Formula & Symmetry & Case & Method & Calculated band gap E$_g$ [eV] & lab value \\
\hline
C4H7BrINTe2 & Cc & +2% uniaxial strain along [001] & r2SCAN+SOC & 2.13 & - \\
Ta2Pt & I4/mmm & - & revTPSS & 0.00 & - \\
TeAsI & P21/m & - & sX-LDA & 1.03 & - \\
Ga$_2$NSb & No. 156 & at 15 GPa & WC & 0.00 & - \\
RhNiAgTi$_3$ & No. 38 & - & vdW-DF & 0.00 & - \\
Ag2InAsTe4 & I-4 & - & HSE06 hybrid DFT & 1.03 & - \\
LaCu$_2$Ga$_2$ & No. 129 & - & HSEsol & 0.00 & - \\
Rb$_2$Hg$_3$Sn$_2$S$_8$ & No. 2 & - & DSH & 3.30 & Rb2Hg3Sn2S8 (monoclinic): band gap 2.4 eV \\